r2SCAN+rVV10 run on amorphous Al2O3 with 7.2×10¹⁴ OH/cm², reaction CoCp(CO)2 → Co(C5H5)(CO)* + CO (CoCp(CO)2 = dicarbonyl(cyclopentadienyl)cobalt), supercell area of 1.11 nm² (remark: one patch of a glass that a learned potential made; the slab has a lower form) finished: dTS(Co–O) of the bond formed in the reaction = 2.06 Å, dTS(Co–C) of the bond cleaved in the reaction = 2.22 Å, lower limit on the imaginary-mode wavenumber at the TS = 149 cm⁻¹
r2SCAN+rVV10 run on methyl-functionalized amorphous SiO2 (model of SiOCH) with 2.8 Si-CH3/nm² and 1.4 OH/nm², reaction Co(CO)3(NO) → Co(CO)2(NO)* + CO, supercell area of 1.45 nm² (remark: one patch of a glass that a learned potential made; the slab may have a lower form) finished: dTS(Co–O) of the bond formed in the reaction = 2.32 Å, dTS(Co–C) of the bond cleaved in the reaction = 2.60 Å, lower limit on the imaginary-mode wavenumber at the TS = 133 cm⁻¹, ΔZPE‡ relative to the separated reactants = -0.05 eV